Computed values

| compound | system | theory | remark | isotropic ⁴⁷Ti hyperfine coupling a [MHz] | axial ⁴⁷Ti hyperfine coupling b (A∥ = a + 2b) [MHz] |
|---|---|---|---|---|---|
| rutile (titanium(IV) oxide) | Pd_Ti, charge -1, spin 1/2, about D2h symmetry, nucleus: Ti with 6 O at 1.88 to 2.01 Å, 2.91 Å from the atom with the most spin, mean of 2 alike | HSE06 | hardly checked against measurements for such a metal | 1.09 | 0.32 |